Calculated properties

With transition-state theory on HSE06-D3(BJ)//r2SCAN+rVV10, we obtain for the reaction C3H9Si* + H2O → C3H10OSi + H* at a full inhibitor layer of (dimethylamino)trimethylsilane (bound by SiMe3(NMe2) + H* → SiC3H9* + C2H7N; 3.0 per nm²) on hydroxylated (-111) surface of monoclinic ZrO2, with 4.5 bridging OH groups per nm² (1.33 nm² slab cell, gas phase at 10 Pa) (remark: r2SCAN+rVV10 missed its lab check on layers' densities and losses; a lower path may exist; with estimated vibrations) a log10 of the net rate per site in s⁻¹ at 150 °C, for this reaction in the absence of competing ones of -7.3, a log10 of the net rate per site in s⁻¹ at 250 °C, for this reaction in the absence of competing ones of -5.9, a log10 of the net rate per site in s⁻¹ at 350 °C, for this reaction in the absence of competing ones of -5.0 and a log10 of the net rate per site in s⁻¹ at 450 °C, for this reaction in the absence of competing ones of -4.3.